Calculated properties

Q: What does r²SCAN+rVV10 give for RuO4 adsorbed on Cu(100), with half a layer of Cl in fourfold hollows (c(2×2)) (1.01 nm² cell)?
A: The nearest-neighbour distance from the molecule's Ru to surface Cl is 3.51 Å and the Q_Bader(adsorbate) is -0.14 e.